Simulation summary

Cu2ZnPd (space group Fm-3m); DFT-r2SCAN; density of states within about 0.4 eV of the Fermi level 0.309 states/eV per atom
Ba<sub>4</sub>Mg<sub>2</sub>PdAuSn<sub>4</sub> (space group Imm2); HSE12s; density of states within about 0.4 eV of the Fermi level 0.693 states/eV per atom
Y4Ag3AuTe2 (space group Imm2); DFT-HSE06; density of states within about 0.4 eV of the Fermi level 0.701 states/eV per atom; energy of mixing from Y2Ag2Te and Y2Au2Te in the P-6m2 structure -3.111 meV/atom
intermetallic Sc<sub>3</sub>Co<sub>6</sub>CdIn<sub>2</sub> (space group C2/m); BEEF-vdW; density of states within about 0.4 eV of the Fermi level 0.924 states/eV per atom
niobium tungsten ruthenium carbide (NbW<sub>4</sub>RuC<sub>6</sub>) (space group P-6m2); DFT-r2SCAN; density of states within about 0.4 eV of the Fermi level 0.309 states/eV per atom
lanthanum scandium indium nitride (La<sub>5</sub>ScIn<sub>2</sub>N<sub>2</sub>) (space group I4/mmm); TM; density of states within about 0.4 eV of the Fermi level 0.557 states/eV per atom
ordered Mg<sub>0.25</sub>Cd<sub>0.75</sub>ZnZr (space group I4mm); DFT-r2SCAN; density of states within about 0.4 eV of the Fermi level 0.508 states/eV per atom; highest zone-centre vibration of the computed cell 221.6 cm⁻¹; energy of mixing from MgZrZn and CdZrZn in the P4/nmm structure -13.90 meV/atom
Y<sub>6</sub>P<sub>3</sub>TeS<sub>2</sub> (space group C2/m); DFT (LDA); density of states within about 0.4 eV of the Fermi level 0.345 states/eV per atom
TaV3C4 (space group Pm-3m); HISS; density of states within about 0.4 eV of the Fermi level 0.377 states/eV per atom; shear modulus (Hill average) 261.9 GPa; Young's modulus (Hill average) 632.0 GPa; highest zone-centre vibration of the computed cell 819.1 cm⁻¹; energy of mixing from TaC and VC in the Fm-3m structure 79.47 meV/atom; Poisson's ratio (Hill average) 0.206
palladium indium antimonide (Pd<sub>9</sub>InSb<sub>2</sub>) (space group P-3m1), sheared by +6.75% between the [0001] and [1-100] axes; DFT-r2SCAN; density of states within about 0.4 eV of the Fermi level 0.362 states/eV per atom; energy relative to the unstrained cell 10.36 meV/atom; shear stress 2.829 GPa
Y2CoRh2Ge (space group C2/m); HSE12; density of states within about 0.4 eV of the Fermi level 0.405 states/eV per atom; highest zone-centre vibration of the computed cell 294.4 cm⁻¹; energy of mixing from Y2Rh3Ge and Y2Co3Ge in the R-3m structure -2.585 meV/atom
WC-type ZrTe; vdW-DF-C09; density of states within about 0.4 eV of the Fermi level 0.267 states/eV per atom
La<sub>2</sub>CuPtAu<sub>2</sub>Ge<sub>4</sub> (space group C222); TM; density of states within about 0.4 eV of the Fermi level 0.345 states/eV per atom
La<sub>3</sub>YLu<sub>2</sub>Se<sub>3</sub>S<sub>3</sub> (space group Cm); DFT (LDA); density of states within about 0.4 eV of the Fermi level 0.478 states/eV per atom
TiMo<sub>3</sub>Si<sub>2</sub>C<sub>6</sub> (space group P3m1), ε_[0001] = +1.5%, uniaxial; DFT (LDA); density of states within about 0.4 eV of the Fermi level 0.442 states/eV per atom
Sr<sub>4</sub>Ir<sub>4</sub>CdInSi<sub>2</sub> (space group I4mm); DFT-HSE06; density of states within about 0.4 eV of the Fermi level 0.327 states/eV per atom; highest zone-centre vibration of the computed cell 394.9 cm⁻¹; energy of mixing from Sr2Ir2InSi and Sr2Ir2CdSi in the P4mm structure 2.452 meV/atom
yttrium zirconium tantalum arsenide (Y<sub>4</sub>ZrTa<sub>3</sub>As<sub>4</sub>) (space group C2/m); DFT-r2SCAN (remark: doubtful); density of states within about 0.4 eV of the Fermi level 0.630 states/eV per atom; energy of mixing from YZrAs and YTaAs in the I4/mmm structure 8.572 meV/atom
cerium nickel germanide (CeNiGe<sub>3</sub>) (space group Fmm2); DFT-PBEsol; density of states within about 0.4 eV of the Fermi level 1.909 states/eV per atom; spin polarisation near the Fermi level 48.96 %; highest zone-centre vibration of the computed cell 290.4 cm⁻¹; largest spin moment on one atom 0.598 μB
ordered Ca<sub>5</sub>Mg<sub>0.5</sub>Cd<sub>0.5</sub> (space group I4/mmm); DFT-HSE06; density of states within about 0.4 eV of the Fermi level 0.781 states/eV per atom; highest zone-centre vibration of the computed cell 198.7 cm⁻¹; energy of mixing from Ca5Mg and Ca5Cd in the P4/mmm structure 1.640 meV/atom
SnGeSi<sub>4</sub> (space group P3m1), ε_[0001] = +1.6%, uniaxial; DFT-PBEsol; density of states within about 0.4 eV of the Fermi level 0.121 states/eV per atom; energy relative to the unstrained cell 2.622 meV/atom; uniaxial stress, positive in tension 2.269 GPa
La<sub>3</sub>Y<sub>3</sub>Zn<sub>3</sub>Al<sub>2</sub>Ga (space group Imm2); DFT-HSE06; density of states within about 0.4 eV of the Fermi level 0.559 states/eV per atom; energy of mixing from LaYZnAl and LaYZnGa in the F-43m structure -1.023 meV/atom
Hf<sub>2</sub>ZrSe<sub>5</sub>Te (space group Cm); rVV10; density of states within about 0.4 eV of the Fermi level 0.172 states/eV per atom; shear modulus (Hill average) 21.22 GPa; Young's modulus (Hill average) 52.37 GPa; Poisson's ratio (Hill average) 0.234
intermetallic TiAg (space group P-3m1), m/n superlattice, m = 2, n = 2; rMS-RPBEl; density of states within about 0.4 eV of the Fermi level 0.867 states/eV per atom
ordered Hf<sub>0.25</sub>Zr<sub>0.75</sub>RuSb (space group P-43m); DFT-r2SCAN; density of states within about 0.4 eV of the Fermi level 1.047 states/eV per atom; highest zone-centre vibration of the computed cell 206.1 cm⁻¹; energy of mixing from HfRuSb and ZrRuSb in the F-43m structure -0.211 meV/atom
hafnium tantalum niobium carbide (HfTa<sub>4</sub>NbC<sub>6</sub>) (space group P3m1); HSE12s; density of states within about 0.4 eV of the Fermi level 0.256 states/eV per atom
intermetallic MgFePt<sub>2</sub> (space group P4/mmm); r²SCAN+rVV10; density of states within about 0.4 eV of the Fermi level 0.471 states/eV per atom; spin polarisation near the Fermi level -54.13 %; largest spin moment on one atom 3.370 μB
intermetallic TiNb<sub>2</sub>Co<sub>6</sub>Ga<sub>3</sub> (space group Immm); DFT-r2SCAN; density of states within about 0.4 eV of the Fermi level 0.360 states/eV per atom; spin polarisation near the Fermi level 67.23 %; highest zone-centre vibration of the computed cell 280.6 cm⁻¹; largest spin moment on one atom 1.059 μB; energy of mixing from TiCo2Ga and NbCo2Ga in the Fm-3m structure 3.697 meV/atom
hafnium titanium carbide (HfTi<sub>2</sub>C<sub>2</sub>) (space group Immm); DFT-HSE06; density of states within about 0.4 eV of the Fermi level 0.385 states/eV per atom; highest zone-centre vibration of the computed cell 668.6 cm⁻¹
titanium molybdenum telluride (Ti<sub>2</sub>MoTe<sub>6</sub>) (space group C2/m); r²SCAN+SOC; density of states within about 0.4 eV of the Fermi level 0.599 states/eV per atom
intermetallic CaMgAu<sub>2</sub>Ga (space group F222); MS1; density of states within about 0.4 eV of the Fermi level 0.430 states/eV per atom
intermetallic Ti<sub>6</sub>Co<sub>4</sub>CuAg (space group I4/mmm); DFT-PBEsol; density of states within about 0.4 eV of the Fermi level 1.170 states/eV per atom; spin polarisation near the Fermi level 13.47 %; highest zone-centre vibration of the computed cell 312.7 cm⁻¹; largest spin moment on one atom 0.646 μB; energy of mixing from Ti3Co2Cu and Ti3Co2Ag in the P4/mmm structure 19.27 meV/atom
intermetallic Al<sub>8</sub>Cu<sub>3</sub>Ir (space group P422); DFT (LDA); density of states within about 0.4 eV of the Fermi level 0.370 states/eV per atom; shear modulus (Hill average) 46.97 GPa; Young's modulus (Hill average) 125.3 GPa; highest zone-centre vibration of the computed cell 348.4 cm⁻¹; Poisson's ratio (Hill average) 0.334; longitudinal speed of sound in a polycrystal 5.725 km/s